First-principles data

We ran hybrid DFT (HSE06) on C on N's site next to C on N's site in BN (F-43m) (charge -1, spin 1/2, about C2v symmetry, nucleus: B with 1 C at 1.56 Å and 3 N at 1.57 to 1.58 Å, 1.56 Å from the atom with the most spin, mean of 4 alike) and found that its e²qQ/h for ¹¹B is -1.67 MHz, its asymmetry of the EFG tensor is 0.14, its atomic spin population (Voronoi partitioning) is -0.003 electrons, its l = 0 projected spin population in the atom's PAW sphere is -0.002 electrons and its l = 1 component of the spin population in the atom's PAW sphere is -0.006 electrons.